Computed values

Q: What does HSE06 give for Co incorporated on the Cu sublattice in Cu₂InPd (P4/mmm, No. 123) (on 1 of 16 sublattice sites)?
A: The average DOS within approximately ±0.4 eV of the Fermi level is 0.283 states/eV per atom, the spin polarisation of the electronic states near the Fermi level is 1.27 %, the total spin magnetic moment of the cell is 1.584 μB and the max. atomic spin moment ms is 1.937 μB.

Q: What does PBEsol give for a neutral Zr vacancy (site 2 of 3) in Zr3TiAs4 (P3m1) (32-atom cell)?
A: The average DOS within approximately ±0.4 eV of the Fermi level is 0.437 states/eV per atom.

Q: What does TM give for CoNiSi (Pnma, No. 62)?
A: The average DOS within approximately ±0.4 eV of the Fermi level is 0.795 states/eV per atom.

Task: estimate the PBEsol result for the neutral H interstitial in C₃TiZr₂ (I4/mmm, No. 139) (30-atom simulation cell).
Answer: average DOS within approximately ±0.4 eV of the Fermi level 0.178 states/eV per atom

Task: estimate the r²SCAN result for As incorporated on the Ge sublattice (site 2 of 2) in Ge₅SY₈ (I4̄, No. 82) (on 1 of 10 sublattice sites) (remark: doubtful: the cells may differ in a second way, such as a distortion that only some of them made, so their differences needn't come from the stated change).
Answer: average DOS within approximately ±0.4 eV of the Fermi level 0.676 states/eV per atom

Q: What does HSE06 give for a neutral Mo vacancy in TiMo2TaS8 (P-6m2) (36-atom cell)?
A: The average DOS within approximately ±0.4 eV of the Fermi level is 0.197 states/eV per atom.

Q: What does PBEsol give for Pb incorporated on the Sb sublattice in Ir₂La₅Sb (Fmmm, No. 69) (on 1 of 4 sublattice sites)?
A: The average DOS within approximately ±0.4 eV of the Fermi level is 0.930 states/eV per atom.

Q: What does HISS give for Ir incorporated on the Co sublattice in CoRuV₆ (Pm3̄, No. 200) (on 1 of 4 sublattice sites)?
A: The average DOS within approximately ±0.4 eV of the Fermi level is 0.466 states/eV per atom.